Relaxed structures from a DFT study of C on Ga's site at the As core of the Frank partial of vacancy type in GaAs (F-43m)

They can include metastable forms and reference structures, such as a clean host or a free molecule. Learned potentials proposed many of the starting structures, and made any amorphous part.

The host after the guest has left (308 As and 308 Ga atoms), relaxed in r2SCAN:
616
Lattice="21.3215 -21.2769 -1.8854 20.0624 21.2769 1.9412 0 0 16.0337" pbc="T T T"
Ga 26.277 -11.039 0.039
As 26.287 -8.582 0.04
Ga 28.537 -7.62 0.016
As 33.077 -7.508 0.048
Ga 7.866 -6.614 0.039
As 28.517 -5.212 0.028
Ga 24.018 -4.542 0.046
As 7.914 -4.136 0.025
Ga 30.564 -3.893 0.041
Ga 10.281 -3.599 -0.039
Ga 3.347 -2.952 0.024
As 24.119 -2.108 0.042
Ga 29.56 -1.705 0.035
Ga 26.382 -1.224 0.025
As 3.491 -0.468 0.032
As 37.707 -0.365 0.046
As 19.093 -18.346 0.087
Ga 21.476 -17.58 0.088
As 21.567 -15.117 0.071
Ga 23.921 -14.335 0.06
Ga 16.938 -14.099 0.075
As 23.958 -11.873 0.054
As 16.996 -11.633 0.069
Ga 19.342 -10.949 0.065
Ga 12.428 -10.388 0.074
As 19.381 -8.499 0.064
As 12.445 -7.93 0.084
Ga 21.703 -7.754 0.057
Ga 14.812 -7.373 0.055
Ga 35.27 -6.293 0.061
As 21.717 -5.309 0.056
As 14.851 -4.934 0.052
Ga 17.205 -4.329 0.064
As 35.281 -3.759 0.055
Ga 37.635 -2.864 0.056
As 17.271 -1.912 0.081
Ga 19.585 -1.17 0.066
Ga 12.623 -0.616 0.098
Ga 15.083 2.139 0.256
As 12.825 1.671 1.272
As 11.867 3.913 1.869
As 7.301 6.188 1.946
Ga 9.499 7.404 1.923
As 9.562 9.907 1.92
Ga 11.686 11.266 1.943
As 27.461 -11.78 2.049
Ga 29.686 -10.638 2.017
As 29.759 -8.173 2.032
Ga 25.151 -7.765 2.047
As 8.962 -7.542 2.049
Ga 31.895 -6.809 2.044
As 25.157 -5.315 2.047
Ga 27.418 -4.39 2.032
As 31.895 -4.295 2.045
Ga 13.734 -4.078 2.048
As 4.513 -3.812 2.026
Ga 6.904 -3.119 2.034
Ga 34.056 -2.951 2.049
As 27.743 -1.959 2.032
As 7.189 -0.59 2.031
As 34.067 -0.315 2.04
Ga 4.803 0.335 2.012
Ga 38.946 0.449 2.047
Ga 31.882 0.993 2.03
As 23.016 1.182 2.041
Ga 25.321 1.958 2.031
As 4.928 2.83 1.986
As 32.155 3.479 2.019
Ga 7.312 3.651 1.996
Ga 34.538 4.033 2.021
As 25.314 4.366 2.022
As 18.569 4.526 2.036
Ga 27.656 4.938 2.019
Ga 14.034 5.143 2.012
Ga 20.851 5.311 2.023
As 34.645 6.522 2.01
As 27.726 7.373 2.003
As 13.997 7.554 1.958
As 20.85 7.748 1.992
Ga 30.103 7.878 2.005
Ga 16.261 8.523 1.975
Ga 23.164 8.49 1.996
As 30.123 10.338 1.996
As 23.189 10.934 1.981
As 16.277 10.976 1.959
Ga 25.529 11.62 1.986
Ga 18.586 11.84 1.969
As 25.564 14.07 1.974
As 18.623 14.301 1.957
Ga 20.965 15.096 1.965
As 21.038 17.558 1.955
As 22.661 -18.404 2.096
Ga 17.928 -17.492 2.091
As 25.091 -15.14 2.07
As 18.051 -15.012 2.078
Ga 20.411 -14.277 2.077
Ga 27.427 -14.279 2.059
As 20.472 -11.814 2.069
As 13.543 -11.325 2.067
Ga 22.808 -11.044 2.061
Ga 15.895 -10.709 2.07
As 22.841 -8.586 2.058
As 15.923 -8.256 2.067
Ga 18.273 -7.621 2.067
Ga 11.313 -6.94 2.059
As 18.305 -5.185 2.069
Ga 20.62 -4.452 2.061
As 11.329 -4.449 2.065
As 20.709 -2.017 2.061
As 13.733 -1.662 2.08
Ga 23.016 -1.245 2.05
Ga 16.133 -1.073 2.076
As 16.37 1.306 2.114
Ga 18.616 2.1 2.064
As 12.832 1.559 3.743
As 10.729 6.676 3.892
As 17.496 17.582 3.949
As 19.963 20.871 3.943
As 12.449 -7.92 4.04
Ga 28.518 -7.59 4.035
As 28.504 -5.19 4.042
Ga 30.562 -3.89 4.046
Ga 3.352 -2.946 4.022
Ga 29.559 -1.702 4.018
Ga 26.388 -1.23 4.048
As 3.5 -0.462 3.993
Ga 1.155 0.399 3.989
As 30.543 0.499 4.038
Ga 35.358 0.51 4.035
As 26.417 1.152 4.046
As 8.54 2.813 4.005
As 35.61 3.045 4.03
Ga 3.725 3.662 3.985
As 28.742 4.124 4.041
As 15.183 4.467 4.039
As 21.935 4.457 4.035
Ga 31.127 4.487 4.036
Ga 24.238 5.201 4.042
Ga 17.428 5.34 4.027
As 31.209 6.947 4.015
Ga 33.571 7.49 4.017
As 24.277 7.632 4
As 17.429 7.77 3.984
Ga 12.791 8.119 3.973
Ga 26.615 8.291 3.986
Ga 19.727 8.585 3.993
As 12.866 10.6 3.952
As 26.644 10.726 3.984
As 19.744 11.032 3.976
Ga 29.017 11.27 3.996
Ga 15.094 11.715 3.964
Ga 22.071 11.803 3.982
As 15.136 14.208 3.952
As 22.121 14.261 3.971
Ga 24.475 14.988 3.979
Ga 17.452 15.107 3.959
Ga 19.864 18.393 3.954
As 19.094 -18.345 4.099
Ga 21.478 -17.582 4.102
As 21.563 -15.118 4.085
Ga 23.915 -14.337 4.08
Ga 16.935 -14.103 4.079
As 23.952 -11.873 4.069
As 16.995 -11.637 4.071
Ga 26.266 -11.033 4.056
Ga 19.342 -10.949 4.072
Ga 12.435 -10.377 4.056
As 26.28 -8.575 4.055
As 19.381 -8.499 4.069
Ga 21.704 -7.754 4.063
As 33.072 -7.484 4.052
Ga 14.815 -7.356 4.072
Ga 7.86 -6.613 4.053
Ga 35.271 -6.281 4.061
As 21.72 -5.309 4.063
As 14.845 -4.915 4.076
Ga 24.022 -4.543 4.054
Ga 17.203 -4.327 4.075
As 7.91 -4.136 4.053
As 35.28 -3.75 4.052
Ga 37.634 -2.859 4.062
As 24.123 -2.11 4.056
As 17.274 -1.911 4.07
Ga 19.588 -1.167 4.058
As 37.707 -0.361 4.05
Ga 8.337 0.234 4.13
As 19.62 1.261 4.101
Ga 21.909 2.022 4.054
Ga 15.171 2.059 4.069
Ga 10.803 4.061 4.123
Ga 10.275 -3.598 4.17
Ga 12.808 -0.779 4.191
As 10.406 -1.183 4.802
Ga 28.628 1.833 4.8
Ga 9.494 7.462 5.839
As 7.308 6.21 5.941
As 9.543 9.957 5.897
Ga 11.676 11.298 5.937
Ga 29.68 -10.625 6.012
As 29.757 -8.161 6.037
As 4.48 -3.827 6.032
Ga 6.849 -3.12 6.042
As 6.957 -0.576 6.035
As 34.129 -0.343 6.048
Ga 4.677 0.363 6.015
Ga 31.941 0.871 6.039
Ga 25.251 1.916 6.044
As 4.926 2.846 5.992
As 32.152 3.415 6.028
Ga 7.332 3.668 6.003
Ga 34.523 4.024 6.032
As 25.356 4.346 6.027
Ga 13.91 5.034 6.039
Ga 27.682 5.071 6.023
Ga 20.818 5.297 6.034
As 34.642 6.515 6.023
As 14.001 7.479 5.97
As 27.712 7.469 6.01
As 20.857 7.738 5.994
Ga 30.107 7.897 6.012
Ga 16.245 8.498 5.984
Ga 23.168 8.489 6
As 30.131 10.352 6.003
As 23.188 10.931 5.987
As 16.277 10.961 5.97
Ga 25.532 11.6 5.994
Ga 18.584 11.836 5.977
As 25.564 14.056 5.985
As 18.624 14.299 5.965
Ga 20.966 15.098 5.971
As 21.042 17.561 5.959
As 22.672 -18.403 6.111
Ga 17.923 -17.489 6.098
As 25.104 -15.139 6.086
As 18.046 -15.008 6.088
Ga 20.404 -14.274 6.086
Ga 27.45 -14.286 6.072
As 20.468 -11.811 6.078
As 27.463 -11.783 6.061
As 13.533 -11.305 6.074
Ga 22.803 -11.038 6.072
Ga 15.894 -10.722 6.074
As 22.838 -8.581 6.069
As 15.924 -8.276 6.068
Ga 25.148 -7.758 6.06
As 8.971 -7.557 6.054
Ga 18.271 -7.629 6.075
Ga 11.355 -7.074 6.071
Ga 31.892 -6.793 6.052
As 25.157 -5.308 6.06
As 18.302 -5.196 6.077
As 11.415 -4.646 6.072
Ga 20.616 -4.461 6.069
Ga 27.418 -4.382 6.053
As 31.891 -4.279 6.055
Ga 13.764 -4.042 6.107
Ga 34.071 -2.962 6.058
As 20.685 -2.028 6.071
As 27.763 -1.954 6.05
Ga 22.997 -1.259 6.06
Ga 16.248 -1.053 6.104
Ga 38.954 0.449 6.056
As 22.977 1.168 6.058
Ga 18.465 2.106 6.097
As 18.521 4.532 6.052
As 13.908 -1.619 6.174
As 16.16 1.345 6.166
As 12.021 3.481 6.167
As 10.391 -1.169 7.329
Ga 28.63 1.835 7.273
Ga 8.338 0.249 7.94
As 10.665 6.896 7.859
Ga 12.811 8.183 7.946
As 12.869 10.646 7.944
As 19.989 20.879 7.95
As 7.915 -4.146 8.031
Ga 10.28 -3.597 7.971
Ga 3.353 -2.946 8.037
Ga 26.387 -1.226 8.046
As 3.501 -0.461 8.04
Ga 1.158 0.401 8.025
As 30.543 0.501 8.039
As 26.423 1.155 8.04
As 8.581 2.855 8.005
As 35.608 3.043 8.036
Ga 3.744 3.663 8
As 28.743 4.132 8.01
As 21.937 4.453 8.032
Ga 31.129 4.488 8.016
Ga 24.238 5.199 8.011
As 31.208 6.949 8.016
Ga 33.567 7.504 8.021
As 24.271 7.629 8.01
As 17.449 7.768 7.983
Ga 26.61 8.284 8.03
Ga 19.741 8.581 7.992
As 26.637 10.718 8.009
As 19.748 11.029 7.981
Ga 29.008 11.263 8.006
Ga 15.103 11.741 7.963
Ga 22.072 11.799 7.989
As 15.139 14.23 7.956
As 22.114 14.255 7.978
Ga 24.463 14.977 7.982
Ga 17.458 15.12 7.965
As 17.502 17.593 7.955
Ga 19.874 18.401 7.961
As 19.089 -18.345 8.104
Ga 21.47 -17.579 8.104
As 21.56 -15.116 8.09
Ga 23.911 -14.331 8.082
Ga 16.936 -14.096 8.092
As 23.951 -11.868 8.076
As 16.994 -11.63 8.085
Ga 26.266 -11.027 8.063
Ga 19.341 -10.947 8.083
Ga 12.425 -10.392 8.09
As 26.282 -8.572 8.064
As 19.379 -8.498 8.081
As 12.444 -7.937 8.1
Ga 21.702 -7.753 8.075
Ga 28.527 -7.601 8.054
As 33.071 -7.472 8.061
Ga 14.819 -7.401 8.078
Ga 7.862 -6.619 8.05
Ga 35.273 -6.277 8.074
As 21.718 -5.308 8.075
As 28.51 -5.198 8.058
As 14.864 -4.976 8.084
Ga 24.02 -4.542 8.066
Ga 17.209 -4.342 8.088
Ga 30.564 -3.89 8.065
As 35.28 -3.747 8.07
Ga 37.636 -2.859 8.072
As 24.122 -2.109 8.063
As 17.285 -1.928 8.117
Ga 29.561 -1.702 8.056
Ga 19.594 -1.179 8.092
Ga 12.723 -0.633 8.1
As 37.707 -0.361 8.062
Ga 35.358 0.509 8.06
As 19.62 1.251 8.069
Ga 21.907 2.019 8.065
Ga 10.76 4.381 8.082
As 15.121 4.492 8.088
Ga 17.393 5.337 8.06
Ga 15.01 2.092 8.222
As 12.641 1.706 8.803
Ga 9.461 7.567 9.835
As 14.089 7.644 9.944
As 9.521 10.026 9.92
Ga 11.681 11.315 9.94
As 4.504 -3.825 10.04
Ga 6.892 -3.148 10.035
As 7.169 -0.635 10.011
Ga 4.805 0.33 10.021
Ga 31.882 0.993 10.047
As 4.957 2.83 10.011
As 32.155 3.479 10.037
Ga 7.368 3.623 10
Ga 34.537 4.033 10.039
As 25.316 4.365 10.033
As 18.554 4.519 10.041
Ga 27.657 4.936 10.033
Ga 20.839 5.304 10.033
As 7.338 6.196 9.961
As 34.643 6.523 10.027
As 27.723 7.371 10.02
As 20.847 7.743 10.009
Ga 30.101 7.875 10.022
Ga 23.16 8.486 10.012
Ga 16.333 8.573 9.979
As 30.12 10.334 10.012
As 23.186 10.93 9.998
As 16.305 11.015 9.971
Ga 25.525 11.616 10.002
Ga 18.609 11.861 9.982
As 25.561 14.065 9.989
As 18.635 14.318 9.972
Ga 20.975 15.107 9.98
As 21.045 17.567 9.97
As 22.657 -18.407 10.108
Ga 17.924 -17.492 10.108
As 25.095 -15.143 10.082
As 18.047 -15.011 10.096
Ga 20.406 -14.276 10.095
Ga 27.436 -14.283 10.053
As 20.469 -11.813 10.088
As 27.459 -11.783 10.067
As 13.542 -11.326 10.085
Ga 22.803 -11.041 10.081
Ga 15.895 -10.714 10.093
Ga 29.679 -10.633 10.058
As 22.839 -8.584 10.078
As 15.924 -8.265 10.097
As 29.758 -8.17 10.068
Ga 25.148 -7.761 10.071
As 8.955 -7.55 10.063
Ga 18.272 -7.627 10.089
Ga 11.306 -6.95 10.074
Ga 31.895 -6.805 10.072
As 25.157 -5.312 10.07
As 18.307 -5.192 10.095
As 11.324 -4.465 10.075
Ga 20.621 -4.457 10.083
Ga 27.418 -4.388 10.066
As 31.894 -4.292 10.069
Ga 13.738 -4.126 10.079
Ga 34.056 -2.949 10.069
As 20.712 -2.022 10.088
As 27.745 -1.958 10.062
As 13.731 -1.735 10.085
Ga 23.018 -1.248 10.072
Ga 16.108 -1.091 10.095
As 34.068 -0.314 10.057
Ga 38.945 0.45 10.063
As 23.02 1.178 10.07
As 16.292 1.297 10.107
Ga 25.324 1.957 10.054
Ga 18.554 2.091 10.079
Ga 14 5.25 10.108
As 11.571 4.758 10.495
As 12.76 1.504 11.284
As 10.838 6.862 11.705
Ga 12.887 8.253 11.93
Ga 3.346 -2.956 12.035
Ga 29.56 -1.705 12.042
As 3.489 -0.473 11.998
Ga 1.15 0.396 12.003
Ga 15.052 2.107 12.015
As 8.547 2.63 12.023
As 35.608 3.044 12.047
Ga 3.721 3.657 11.99
As 21.939 4.453 12.039
Ga 17.452 5.341 12.042
As 31.207 6.947 12.032
Ga 33.57 7.489 12.034
As 24.272 7.629 12.019
As 17.437 7.772 12.004
Ga 26.61 8.287 12.003
Ga 19.733 8.583 12.016
As 12.887 10.688 11.951
As 26.639 10.721 12.001
As 19.746 11.031 11.994
Ga 29.012 11.265 12.012
Ga 15.125 11.753 11.975
Ga 22.071 11.8 12
As 15.146 14.233 11.966
As 22.117 14.256 11.987
Ga 24.47 14.978 11.995
Ga 17.462 15.12 11.975
As 17.5 17.591 11.964
Ga 19.867 18.397 11.969
As 19.964 20.874 11.955
As 19.092 -18.347 12.114
Ga 21.474 -17.584 12.115
As 21.564 -15.12 12.099
Ga 23.917 -14.339 12.09
Ga 16.934 -14.105 12.1
As 23.952 -11.875 12.085
As 16.994 -11.64 12.094
Ga 19.34 -10.951 12.092
Ga 26.268 -11.036 12.074
Ga 12.433 -10.379 12.074
As 26.282 -8.579 12.075
As 19.381 -8.503 12.09
As 12.446 -7.922 12.057
Ga 21.703 -7.756 12.083
Ga 28.525 -7.604 12.074
As 33.076 -7.496 12.074
Ga 14.812 -7.362 12.105
Ga 7.857 -6.619 12.068
Ga 35.273 -6.285 12.082
As 21.72 -5.312 12.084
As 28.51 -5.201 12.073
As 14.842 -4.922 12.114
Ga 24.02 -4.543 12.075
Ga 17.198 -4.329 12.095
As 7.901 -4.144 12.066
Ga 30.564 -3.893 12.075
As 35.281 -3.753 12.071
Ga 37.635 -2.86 12.08
As 24.123 -2.111 12.077
As 17.26 -1.912 12.088
Ga 19.576 -1.17 12.077
Ga 26.387 -1.228 12.069
Ga 12.715 -0.767 12.112
As 37.707 -0.362 12.067
Ga 8.232 0.136 12.133
As 30.545 0.496 12.056
Ga 35.358 0.508 12.053
As 26.422 1.153 12.065
As 19.585 1.259 12.109
Ga 21.884 2.02 12.068
As 28.742 4.123 12.058
As 15.192 4.495 12.059
Ga 31.127 4.486 12.053
Ga 24.241 5.198 12.052
Ga 10.27 -3.617 12.18
Ga 11.04 3.075 12.158
As 10.353 -1.187 12.807
Ga 28.632 1.832 12.818
Ga 9.535 7.314 13.842
As 7.314 6.15 13.918
As 9.591 9.856 13.876
Ga 29.733 -10.726 14.031
Ga 4.644 0.342 14.028
As 4.911 2.824 13.99
As 32.151 3.414 14.046
Ga 7.32 3.606 13.98
Ga 34.522 4.023 14.05
As 25.355 4.348 14.042
Ga 13.898 5.021 14.036
Ga 27.681 5.07 14.04
Ga 20.846 5.295 14.043
As 34.64 6.513 14.041
As 13.979 7.478 13.959
As 27.711 7.468 14.027
As 20.853 7.737 14.02
Ga 30.105 7.897 14.03
Ga 16.236 8.486 14.001
Ga 23.166 8.488 14.022
As 30.129 10.352 14.021
As 23.186 10.929 14.007
As 16.273 10.954 13.984
Ga 11.686 11.28 13.96
Ga 25.53 11.597 14.011
Ga 18.581 11.831 13.994
As 25.561 14.051 14.002
As 18.621 14.295 13.982
Ga 20.962 15.092 13.987
As 21.037 17.555 13.975
As 22.666 -18.407 14.121
Ga 17.925 -17.492 14.116
As 25.112 -15.146 14.09
As 18.048 -15.011 14.105
Ga 20.406 -14.277 14.102
Ga 27.465 -14.302 14.066
As 20.47 -11.814 14.096
As 27.477 -11.804 14.065
As 13.532 -11.305 14.092
Ga 22.804 -11.042 14.088
Ga 15.893 -10.723 14.096
As 22.839 -8.584 14.086
As 15.924 -8.277 14.095
As 29.783 -8.236 14.05
Ga 25.147 -7.761 14.077
As 8.972 -7.551 14.073
Ga 18.27 -7.629 14.093
Ga 11.357 -7.072 14.088
Ga 31.897 -6.822 14.077
As 25.158 -5.311 14.078
As 18.301 -5.195 14.094
As 11.41 -4.639 14.09
Ga 20.614 -4.46 14.086
Ga 27.417 -4.381 14.071
As 31.898 -4.301 14.075
Ga 13.743 -3.98 14.113
As 4.463 -3.842 14.05
Ga 6.829 -3.153 14.065
Ga 34.072 -2.971 14.078
As 20.681 -2.027 14.085
As 27.761 -1.953 14.069
Ga 22.992 -1.258 14.075
Ga 16.218 -1.035 14.106
As 6.908 -0.624 14.068
As 34.129 -0.348 14.066
Ga 38.953 0.447 14.073
Ga 31.942 0.87 14.057
As 22.972 1.169 14.064
As 16.065 1.362 14.14
Ga 25.247 1.919 14.055
Ga 18.408 2.107 14.091
As 18.556 4.529 14.051
As 13.848 -1.516 14.152
As 12.147 3.314 14.267
As 10.336 -1.147 15.338
Ga 28.63 1.835 15.29
Ga 10.643 4.277 15.845
As 10.661 6.778 15.907
Ga 8.278 0.249 15.952
Ga 1.151 0.396 16.045
As 8.502 2.843 16.006
Ga 3.735 3.657 16.003
As 28.741 4.131 16.028
As 15.205 4.516 16.041
Ga 31.128 4.488 16.034
Ga 24.243 5.199 16.03
As 31.208 6.949 16.033
Ga 33.567 7.503 16.039
As 24.274 7.63 16.029
As 17.43 7.768 16.011
Ga 12.802 8.126 15.959
Ga 26.612 8.286 16.048
Ga 19.727 8.582 16.016
As 12.862 10.603 15.968
As 26.639 10.721 16.027
As 19.741 11.027 16.002
Ga 29.01 11.266 16.024
Ga 15.093 11.72 15.981
Ga 22.066 11.794 16.008
As 15.136 14.213 15.975
As 22.106 14.248 15.996
Ga 24.455 14.966 15.999
Ga 17.453 15.11 15.983
As 17.499 17.585 15.973
Ga 19.871 18.396 15.978
As 19.987 20.875 15.966
As 30.542 0.498 16.056
Ga 35.358 0.506 16.077
As 26.419 1.157 16.051
As 19.607 1.259 16.056
Ga 21.899 2.021 16.065
As 35.609 3.041 16.054
As 21.943 4.455 16.052
Ga 17.466 5.341 16.06
